First-principles data

compound, symmetry, functional, width of hyperbolic range [eV], mean interband ε2 from 800 to 2500 nm
orthorhombic MgNiP, "Pnma, #62", r2SCAN, 0.02, 18